Calculated properties

Compound & Case & Theory & Remark & Quadrupole coupling C_Q of ²H [MHz] & Field-gradient asymmetry η \\
\hline
amorphous InGaZnO$_4$ with a low mass density of 5.53 g cm⁻³ & H atom (neighbours Zn at 1.64 Å (which has 4 O), Ga at 1.96 Å (4 O); nearest O at 2.56 and 2.69 Å) at interstitial H (charge -1; as H on metal; nearest metals Zn at 1.6 Å, Ga at 2.0 Å, Zn at 3.0 Å, Zn at 3.1 Å and In at 3.2 Å) & LAK on r²SCAN geometries & such values missed their lab check, which had only other elements; a learned potential made the glass; usually not the lowest form at this charge & 0.071 & 0.07 \\